DFT results

[MACE-MPA-0 (machine-learned potential)] orthorhombic InAlPAs [Pmm2] (remark: without LO-TO splitting): highest zone-center phonon = 382 cm⁻¹
[HSE06 hybrid DFT] rhombohedral AgRbSn2O3 [R-3m]: formation energy = -0.99 eV per atom